Formula; Symmetry; Case; Method; Result
Mn4AsPo3; P-6m2; -; r2SCAN; "G 18 GPa; Young's modulus 48 GPa"
Bi2WTe5; P-1; -; r2SCAN+rVV10; "volumetric mass density 7.97 g/cm3; energy relative to competing phases 43 meV per atom; cohesive energy (E_coh) 3.42 eV/atom; electronic density of states at the Fermi level N(EF) 0.06 per eV per atom"
OsSb2O6; C2/c; -; r2SCAN; formation energy -1.32 eV/atom
TlSbO3; No. 163; -; r2SCAN+rVV10; net spin moment 0.00 Bohr magnetons per atom
YMn2GeSi; No. 107; -; r2SCAN; volume 17.4 Å3/atom
ThMnSi2; Cmcm; (170) surface; r2SCAN; specific surface energy 1.29 J/m²
GaB; P-3; -; r2SCAN; formation energy 0.31 eV/atom
Fe3Pt8Al; No. 12; -; r2SCAN; "volumetric mass density 16.82 g/cm3; cohesive energy (E_coh) 5.68 eV/atom; electronic density of states at the Fermi level N(EF) 0.526 per eV per atom"
HfSnMoTe6; No. 143; -; r2SCAN+rVV10; net spin moment 0.00 Bohr magnetons per atom
Sc6Zr2S9; P-31m; -; r2SCAN+rVV10; "G 62 GPa; Young's modulus 156 GPa"
HfZr4C4; No. 2; -; r2SCAN; "volumetric mass density 7.55 g/cm3; energy relative to competing phases -2 meV per atom; cohesive energy (E_coh) 7.59 eV/atom; electronic density of states at the Fermi level N(EF) 0.25 per eV per atom"
Fe2Pd; No. 139; -; r2SCAN; calculated band gap 0.00 eV